- clean Ru(0001) surface, reaction C6H18NSi2* + H2 → SiMe3(NHSiMe3) + H* at a full inhibitor layer of hexamethyldisilazane (bound by SiMe3(NHSiMe3) → Si2C6H18N* + ½ H2; 1.9 per nm²), surface cell area 1.57 nm²: r²SCAN+rVV10 Bader atomic charge of the C atom taking part in the reaction, at the transition state -0.87 e